formula & space group & case & method & remark & result \\
\hline
TiSnS$_4$ & - & two-dimensional crystal & hybrid DFT (HSE06) & - & ionization potential 6.99 eV \\
rocksalt scandium nitride & Fm$\bar{3}$m & +1% equibiaxial strain in (111) & DFT-PBE & - & energy relative to the unstrained cell 3.136 meV/atom; mean in-plane stress, positive in tension 4.517 GPa \\
rocksalt hafnium carbide & - & - & DFT (r2SCAN) & without LO-TO splitting & top optical phonon 421 cm⁻¹ \\
PbTiO$_2$S & P4mm & - & PW91 & doubtful & mean electron mass 0.89 electron masses \\